| formula | space group | system | method | result | expt. |
|---|---|---|---|---|---|
| GaAs (gallium monoarsenide) | - | pressurized to 3 GPa | GGA-PBEsol | density 5.420 g/cm³; mean distance from the Ga site to its 4 nearest neighbours 2.432 Å | GaAs (zincblende, F-43m) at ambient pressure: density 5.3 g/cm³ (300 K) |
| L12 Pd3Sn | Pm-3m | - | GGA-PBEsol | density 11.58 g/cm³; mean distance to the nearest neighbour 2.810 Å; lattice constant a 3.975 Å; mean distance from the Pd site to its 12 nearest neighbours 2.810 Å | a = 3.978 Å (ordered Cu3Au type) |
| CuFe$_7$C$_2$ | P4/mmm, tetragonal | - | DFT-LDA | density 7.993 g/cm³; mean distance to the nearest neighbour 1.985 Å; lattice constant a 5.192 Å; lattice constant c 3.687 Å; mean distance from the Fe site to its first shell of neighbours 2.376 Å | - |
| PbTaCSn | P3m1, trigonal | - | GGA-PBE | density 9.753 g/cm³; mean distance to the nearest neighbour 2.339 Å; lattice constant a 3.388 Å; lattice constant c 8.889 Å; mean distance from the Ta site to its first shell of neighbours 1.962 Å | - |
| ZnAl$_2$ZrN$_4$ | Pm, monoclinic | - | GGA-PBEsol | density 4.635 g/cm³; mean distance to the nearest neighbour 1.924 Å; lattice constant a 5.299 Å; lattice constant b 3.278 Å; lattice constant c 5.499 Å; β of the conventional cell 90.50 ° | - |
| MgZrN2 | Ima2 | - | GGA-PBEsol | density 3.453 g/cm³; mean distance to the nearest neighbour 2.026 Å; lattice constant a 5.884 Å; lattice constant b 8.159 Å; lattice constant c 5.752 Å; mean distance from the Mg site to its 3 nearest neighbours 2.060 Å | - |
| Cr$_2$PCl | P4mm, tetragonal | - | rev-vdW-DF2 | density 4.203 g/cm³; mean distance to the nearest neighbour 2.336 Å; lattice constant a 3.425 Å; lattice constant c 5.739 Å; mean distance from the Cr site to its 4 nearest neighbours 2.336 Å | - |
| TiSiO$_4$ (titanium orthosilicate) | P6$_3$mc, hexagonal | - | GGA-PBEsol | density 1.880 g/cm³; mean distance to the nearest neighbour 1.655 Å; lattice constant a 5.594 Å; lattice constant c 9.121 Å; mean distance from the Ti site to its 4 nearest neighbours 1.797 Å | - |
| WO$_3$ (tungstic oxide) | Pm$\bar{3}$m, cubic | +2% (001) biaxial strain | GGA-PBE | density 6.583 g/cm³; mean distance to the nearest neighbour 1.934 Å; shortest distance from W to its first shell of neighbours 1.912 Å; longest distance from W to its first shell of neighbours 1.955 Å; strain normal to the (001) plane -0.275 % | unstrained WO3 (P21/c): density 7.16 g/cm³ (crystalline, approximate) |
| zinc-blende aluminium nitride | - | -1.6% (110) biaxial strain | GGA-PBE | density 3.271 g/cm³; mean distance to the nearest neighbour 1.884 Å; shortest distance from N to its first shell of neighbours 1.884 Å; longest distance from N to its first shell of neighbours 1.897 Å; strain normal to the (110) plane 0.821 % | unstrained AlN (P63mc): density 3.28 g/cm³ (substrate ceramic) |
| Ti$_4$S$_3$Se$_4$Te | P3m1, trigonal | - | rev-vdW-DF2 | density 4.708 g/cm³; mean distance to the nearest neighbour 2.521 Å; lattice constant a 3.451 Å; lattice constant c 25.00 Å; mean distance from the Ti site to its 6 nearest neighbours 2.553 Å | - |
| TiZnCu$_{2}$S$_{4}$ | No. 82 | - | GGA-PBEsol | density 4.169 g/cm³; mean distance to the nearest neighbour 2.275 Å; lattice constant a 5.274 Å; lattice constant c 10.56 Å; shortest distance from Cu to another atom 2.265 Å | - |
| RuCoPdSi$_6$ | P3m1, trigonal | - | GGA-PBEsol | density 5.616 g/cm³; mean distance to the nearest neighbour 2.345 Å; lattice constant a 3.811 Å; lattice constant c 10.22 Å; mean distance from the Pd site to its 8 nearest neighbours 2.494 Å | - |
| GeSnO$_2$ | P2$_1$/m, monoclinic | - | rev-vdW-DF2 | density 5.658 g/cm³; mean distance to the nearest neighbour 2.047 Å; lattice constant a 5.805 Å; lattice constant b 4.028 Å; lattice constant c 5.919 Å; β of the conventional cell 108.7 ° | - |
| InCo | Pm$\bar{3}$m, cubic | - | GGA-PBEsol | density 9.916 g/cm³; mean distance to the nearest neighbour 2.664 Å; lattice constant a 3.076 Å; mean distance from the In site to its 8 nearest neighbours 2.664 Å | - |
| A15 V$_3$Co | - | +1.6% (001) biaxial strain | GGA-PBEsol | density 7.050 g/cm³; mean distance to the nearest neighbour 2.379 Å; shortest distance from V to its first shell of neighbours 2.281 Å; longest distance from V to its first shell of neighbours 2.853 Å; strain normal to the (001) plane -0.880 % | - |
| Ga$_5$BP$_6$ | Cm, monoclinic | - | GGA-PBEsol | density 4.097 g/cm³; mean distance to the nearest neighbour 2.189 Å; lattice constant a 6.462 Å; lattice constant b 11.21 Å; lattice constant c 6.463 Å; β of the conventional cell 109.3 ° | - |
| PbMg$_3$Se$_2$Te$_2$ | Pm, monoclinic | - | GGA-PBE | density 4.343 g/cm³; mean distance to the nearest neighbour 2.705 Å; lattice constant a 7.640 Å; lattice constant b 4.503 Å; lattice constant c 15.50 Å; β of the conventional cell 96.24 ° | - |
| ScGaO3 | R-3 | - | DFT-LDA | density 5.252 g/cm³; mean distance to the nearest neighbour 1.947 Å; lattice constant a 5.108 Å; lattice constant c 13.65 Å; mean distance from the Ga site to its 6 nearest neighbours 1.993 Å | - |
| Ba$_2$NiWSe$_6$ | Fm$\bar{3}$m, cubic | - | GGA-PBEsol | density 6.890 g/cm³; mean distance to the nearest neighbour 2.642 Å; lattice constant a 9.849 Å; mean distance from the Se site to its 2 nearest neighbours 2.462 Å | - |
| MgMn$_3$V$_4$O$_{12}$ | Im$\bar{3}$, cubic | - | GGA-PBE | density 4.791 g/cm³; mean distance to the nearest neighbour 1.996 Å; lattice constant a 7.401 Å; mean distance from the Mg site to its 12 nearest neighbours 2.613 Å | - |
| BaCaMgTeO$_6$ | F$\bar{4}$3m, cubic | - | GGA-PBEsol | density 5.601 g/cm³; mean distance to the nearest neighbour 2.117 Å; lattice constant a 7.960 Å; mean distance from the Ca site to its 12 nearest neighbours 2.815 Å | - |
| PdIrGe | P4/nmm | - | GGA-PBE | density 12.79 g/cm³; mean distance to the nearest neighbour 2.444 Å; lattice constant a 3.902 Å; lattice constant c 6.334 Å; mean distance from the Ir site to its 12 nearest neighbours 2.772 Å | - |
| YIn3N4 | Pm-3m | - | GGA-PBE | density 7.478 g/cm³; mean distance to the nearest neighbour 2.386 Å; lattice constant a 4.772 Å; mean distance from the In site to its 6 nearest neighbours 2.386 Å | - |
| SnZr$_3$SSe$_7$ | P3m1, trigonal | - | PBE+D3(BJ) | density 5.549 g/cm³; mean distance to the nearest neighbour 2.672 Å; lattice constant a 3.748 Å; lattice constant c 24.03 Å; mean distance from the Sn site to its 6 nearest neighbours 2.704 Å | - |
| Pb$_2$OTe | P$\bar{4}$m2, tetragonal | - | rVV10 | density 8.408 g/cm³; mean distance to the nearest neighbour 2.953 Å; lattice constant a 5.101 Å; lattice constant c 4.236 Å; mean distance from the Te site to its 4 nearest neighbours 2.953 Å | - |
| LaF$_3$ (lanthanum(III) fluoride) | Pm$\bar{3}$m, cubic | - | GGA-PBE | density 3.165 g/cm³; mean distance to the nearest neighbour 2.342 Å; lattice constant a 4.684 Å; mean distance from the La site to its 6 nearest neighbours 2.342 Å | LaF3 (P-3c1): density 5.94 g/cm³ (given as specific gravity) |
| Na$_3$CaBiSe$_4$ | P$\bar{4}$3m, cubic | - | GGA-PBEsol | density 3.726 g/cm³; mean distance to the nearest neighbour 2.836 Å; lattice constant a 6.561 Å; mean distance from the Bi site to its 4 nearest neighbours 2.851 Å | - |
| WMo2Te6 | P3m1 | - | rev-vdW-DF2 | density 8.233 g/cm³; mean distance to the nearest neighbour 2.733 Å; lattice constant a 3.541 Å; lattice constant c 21.20 Å; mean distance from the Te site to its 3 nearest neighbours 2.734 Å | - |
| CSi$_4$ | R3m, rhombohedral | - | GGA-PBEsol | density 2.636 g/cm³; mean distance to the nearest neighbour 2.080 Å; lattice constant a 3.480 Å; lattice constant c 44.82 Å; mean distance from the C site to its 4 nearest neighbours 2.037 Å | - |
| Hg$_2$PBr | R3m, rhombohedral | - | PBE+D3(BJ) | density 7.132 g/cm³; mean distance to the nearest neighbour 2.578 Å; lattice constant a 4.333 Å; lattice constant c 22.00 Å; mean distance from the Br site to its 4 nearest neighbours 2.987 Å | - |
| Li$_3$CaMnAs$_3$ | R$\bar{3}$, rhombohedral | - | GGA-PBE | density 3.521 g/cm³; mean distance to the nearest neighbour 2.497 Å; lattice constant a 7.079 Å; lattice constant c 22.20 Å; mean distance from the As site to its first shell of neighbours 2.311 Å | - |